{"formula": "gas-phase reaction MoCl4(OH) → MoCl4 + OH", "xc": "CCSD(T)//PBE0-D3(BJ)", "remark": "not checked against measurements", "bond dissociation enthalpy at 298 K [kJ/mol]": 246.0}
{"formula": "gas-phase reaction IrCp(CO)(NMe3) → IrCp(CO) + NMe3", "xc": "PBE0-D3(BJ)", "remark": "not checked against measurements; a ground state's spin is unsure", "bond dissociation enthalpy at 298 K [kJ/mol]": 154.8, "reaction entropy at 298 K and 1 bar [J/(mol K)]": 189}
{"formula": "gas-phase reaction Nb(NtBu)Me3 → Nb(NtBu)Me2 + Me", "xc": "CCSD(T)//PBE0-D3(BJ)", "remark": "not checked against measurements", "bond dissociation enthalpy at 298 K [kJ/mol]": 304.8}
{"formula": "the gas-phase reaction TaO(OEt)3 → TaO(OEt)2 + OEt", "xc": "r2SCAN-D4//PBE0-D3(BJ)", "remark": "not checked against measurements", "bond dissociation enthalpy at 298 K [kJ/mol]": 457.8}
{"formula": "the gas-phase reaction AlEt3 → AlEt2 + Et", "xc": "PBE0-D3(BJ)", "remark": "not checked against measurements", "bond dissociation enthalpy at 298 K [kJ/mol]": 302.2, "reaction entropy at 298 K and 1 bar [J/(mol K)]": 187}
{"formula": "gas-phase reaction Sn(C5Me5)2 → Sn(C5Me5) + C5Me5", "xc": "PBE0-D3(BJ)", "remark": "not checked against measurements", "bond dissociation enthalpy at 298 K [kJ/mol]": 229.9, "reaction entropy at 298 K and 1 bar [J/(mol K)]": 210}
{"formula": "the gas-phase reaction In(OEt) → In + OEt", "xc": "CCSD(T)//PBE0-D3(BJ)", "remark": "not checked against measurements; spin-orbit coupling is treated only roughly", "bond dissociation enthalpy at 298 K [kJ/mol]": 337.3}
{"formula": "gas-phase reaction Ga(tfac) → Ga + tfac", "case": "tfac: trifluoroacetylacetonato", "xc": "CCSD(T)//PBE0-D3(BJ)", "remark": "not checked against measurements", "bond dissociation enthalpy at 298 K [kJ/mol]": 422.8}
{"formula": "gas-phase reaction HfCl(OMe)3 → HfCl(OMe)2 + OMe", "xc": "CCSD(T)//PBE0-D3(BJ)", "remark": "not checked against measurements", "bond dissociation enthalpy at 298 K [kJ/mol]": 505.9}
{"formula": "gas-phase reaction Sn(NMe2)3(OH) → Sn(NMe2)3 + OH", "xc": "ωB97M(2)//PBE0-D3(BJ)", "remark": "not checked against measurements", "bond dissociation enthalpy at 298 K [kJ/mol]": 368.5}
{"formula": "gas-phase reaction PdCl2 → PdCl + Cl", "xc": "ωB97M(2)//PBE0-D3(BJ)", "remark": "not checked against measurements; spin-orbit coupling is treated only roughly", "bond dissociation enthalpy at 298 K [kJ/mol]": 208.1}
{"formula": "gas-phase reaction PdCl2(PMe3)2 → PdCl(PMe3)2 + Cl", "xc": "PBE0-D3(BJ)", "remark": "not checked against measurements", "bond dissociation enthalpy at 298 K [kJ/mol]": 360.7, "reaction entropy at 298 K and 1 bar [J/(mol K)]": 154}